cubic Hf<sub>3</sub>InN (space group Pm-3m) by DFT (PBEsol) => lowest optical phonon at the zone centre (negative if imaginary) 97.52 cm⁻¹
Sc2TiSiC (space group P4/mmm) by DFT (PBEsol) => lowest optical phonon at the zone centre (negative if imaginary) 139.6 cm⁻¹
hexagonal Ni<sub>3</sub>YZn<sub>2</sub> (space group P6/mmm) by DFT (PBEsol) => lowest optical phonon at the zone centre (negative if imaginary) -36.56 cm⁻¹
orthorhombic Co<sub>4</sub>Ge<sub>4</sub>Zr<sub>3</sub> (space group Immm), -2.4% biaxial strain in the (001) plane, other dimensions held by PET-OMat-S (machine-learned potential) => lowest optical phonon at the zone centre (negative if imaginary) 92.80 cm⁻¹